Computed values

## cobalt molybdenum silicide (Co2MoSi3) in R3m, (11-20) face, 5.7 Å thin film
HSE06 results
theoretical minimum vertical band gap: 0.276 eV

## barium scandium bismuth oxide (Ba3ScBi2O9) in P-3m1, germanium-for-bismuth substitution (GeBi), 1-in-4 replacement
HSE06 results
average DOS within approximately ±0.4 eV of the Fermi level: 0.056 states/eV per atom

## Li5CuO4 in C2/m
HSE06 results
threshold energy for strong absorption (10 per micrometer): 3.220 eV
power reflection coefficient at 589 nm: 11.38 %
refractive index at 589 nm: 2.018
optical constant k at λ = 589 nm: 0.000
refractive index at 193 nm: 1.258
optical constant k at λ = 193 nm: 0.560

## MgRh2 in P63/mmc, (10-10) surface, 8.8 Å film
r²SCAN results
work function: 4.14 eV

## NbW3S7Se in Cm, neutral S vacancy (site 6 of 7), 24-atom cell
vdW-DF3-opt1 results
average DOS within approximately ±0.4 eV of the Fermi level: 0.192 states/eV per atom

## ordered Hg0.5Zn0.5S in Pmc21
vdW-DF-C09 results
conduction-band effective mass: 0.09 mₑ

## Ti-Nb compound Ti3Nb13 in Amm2, scandium-for-niobium substitution (ScNb) (site 3 of 7), 1-in-26 replacement
PBEsol results
substitution energy: 0.47 eV

## SrScAs in I4/mmm
BEEF-vdW results
average DOS within approximately ±0.2 eV of the Fermi level: 1.182 states/eV per atom